DFT results

At the DFT-LDA level, S4TaV [C2/m, monoclinic] shows a total magnetic moment per atom of 0.18 μB per atom.

At the HSE06 hybrid DFT level, huanzalaite (MgO4W) shows a CBM effective mass of 2.21 m_0.